First-principles data

β-Si3N4 [P63/m], interstitial O, in the lowest form on its migration path
functional: r²SCAN
remark: a rival form or path lies close; not checked against measurements
defect relaxation volume in charge state -2 at EF = E_VBM: 4.0 Å3
relaxation volume for q = -2, EF at the CBM: -0.7 Å3

amorphous SiO2 with 4.1 F per nm², reaction RuO4 → RuO4* (with its Ru=O added across a bond of the surface's Si, which opens), 1.45 nm² cell, gas at 10 Pa
functional: transition-state theory on optB88-vdW//r2SCAN+rVV10
remark: r2SCAN+rVV10 missed its lab check on sticking probabilities; a higher saddle may lie on the way; an unconfirmed saddle; one patch of a glass that a learned potential made; the product is barely a minimum; the slab has a lower form; with estimated vibrations
log10 of the reverse rate constant in s⁻¹ at 250 °C: 12.6